| formula | space group | case | method | remark | result |
|---|---|---|---|---|---|
| α-cristobalite SiO2(101) with 4.9 single silanols per nm² | - | surface O atom (bonded to Si, and to Cu of the adsorbate; 0.4 Å below the adsorbate-free surface's top heavy atom) beside the adsorbed product of the step O-H* + Cu(dmap)2 → O-Cu(dmap)* + Hdmap (dmap = 1-dimethylamino-2-propoxo), coverage 0.61 per nm² | r2SCAN on r2SCAN+rVV10 geometries | the product may have lower forms | ground-state q$_{Bader}$(O) -1.46 e; QTAIM charge of O in the presence of the core hole, including the hole's charge -0.84 e |
| monoclinic hafnium(IV) oxide | P2$_1$/c, #14 | interstitial nickel atom (Ni$_\text{i}$), most stable geometry for each charge state | HSE06 | not checked against measurements | Ω$_{rel}$ for q = +2 with E$_F$ at the valence-band maximum 6.1 Å3; ΔV$_{rel}$ (q = +2, E$_F$ = E$_C$) 6.2 Å3; sensitivity of the defect formation energy to biaxial tensile strain in the (001) plane, charge state +2, electron chemical potential at the VBM -131 meV/%; strain coefficient of the formation energy for uniaxial stress along [100], tension positive, charge state q = +2, E$_F$ = VBM -52 meV/% |